| Crystal | Space group | Case | Method | Remark | Result | observed |
|---|---|---|---|---|---|---|
| BaPdO3 | P63mc | -1.2% uniaxial strain along [11-20] | PBEsol | - | strain energy per atom 0.702 meV per atom; applied uniaxial stress (σ > 0 for tension) -1.281 GPa | - |
| monoclinic Rb<sub>2</sub>CsKAg<sub>4</sub>S<sub>4</sub> | C2/m | - | CHGNet 0.3.0 (machine-learned potential) | without LO-TO splitting | highest phonon wavenumber at q = 0 (without LO–TO splitting) 209 1/cm | - |
| tetragonal silver scandium lead oxide AgScPbO<sub>4</sub> | I-4 | - | WC | doubtful: it relaxed to a cell whose proportions differ from the given one's by over 8% | V/N 18 Å^3/atom | - |
| trigonal titanium platinum tin silicide Ti<sub>3</sub>Pt<sub>3</sub>Sn<sub>2</sub>Si | P3m1 | - | PBEsol | - | V/N 18 Å^3/atom | - |
| orthorhombic Ge<sub>3</sub>Al<sub>5</sub> | Cmmm | - | PBEsol | doubtful | density of states N(E) averaged over approximately E<sub>F</sub> ± 0.2 eV 0.420 states/eV per atom | - |
| orthorhombic Si<sub>4</sub>GeSn<sub>3</sub> | Pmm2 | external pressure of 2 GPa | PBEsol | - | density of states N(E) averaged over approximately E<sub>F</sub> ± 0.2 eV 0.054 states/eV per atom | - |
| trigonal RbCaSbI<sub>6</sub> | P312 | -0.75% (0001) biaxial strain | PBEsol | - | computed electronic band gap 2.6 eV | - |
| B3 BeSe | - | -1.6% (110) biaxial strain | r2SCAN | - | calculated density 4.340 g/cc; mean nearest-neighbour (NN) spacing 2.210 Å; shortest Se–X distance (X in the first shell) 2.210 Å; longest Se bond length in the first coordination shell 2.230 Å; strain component in the direction normal to (110) 0.806 % | unstrained BeSe (F-43m): density 4.32 g/cm³ |